DFT results

## monoclinic Ni3Pt8Cu (space group No. 12)
DFT-r2SCAN results
compression modulus: 236 GPa

## hexagonal ordered MoTe1.5Se0.5 (space group No. 187)
r²SCAN+rVV10 results
compression modulus: 42 GPa

## monoclinic Hf5NbSi10As2 (space group No. 11)
DFT-r2SCAN results
compression modulus: 141 GPa

## tetragonal ScOF (space group No. 123)
r²SCAN+rVV10 results
compression modulus: 167 GPa